First-principles data

NiCl2_ads → NiCl_ads + Cl_ads on aluminum-terminated Ni2Al3(10-11) by RPBE//rev-vdW-DF2 (remark: this method puts whole depositions too far uphill) → surface reaction energy ΔE, each adsorbate in its own cell -0.29 eV
Co on one N site 4.3 Å below the TiN(100) surface by r²SCAN+rVV10 on rescaled rev-vdW-DF2 geometries (remark: the same calculation in rev-vdW-DF2 missed its lab check on pure metals; a lower state may have been missed; a lower magnetic state may have been missed) → substitution energy (Co taken from ferromagnetic solid Co, N returned to gaseous NH3 minus 3/2 H2) 5.31 eV
In-Ga-O in the amorphous phase (In:Ga at. ratio 1:2), O atom (bonded to 1 In and 2 Ga at 1.84 to 2.30 Å), undefected host, quenched structure no. 6 by r2SCAN meta-GGA (remark: such values missed their lab check; a learned potential made the glass) → ¹⁷O QCC (C_Q) 4.60 MHz, η_Q 0.58
cubic gallium phosphide, Au incorporated on the Ga sublattice, charge -1, spin 1/2, about Cs symmetry, nucleus: P with 3 Ga at 2.33 to 2.35 Å and 1 Au at 2.42 Å, with the most spin by r²SCAN on HSE06 geometries (remark: the isotropic part lacks core polarization) → A_iso(³¹P) 284 MHz, dipolar ³¹P hyperfine coupling T (A∥ = A_iso + 2T) 93.3 MHz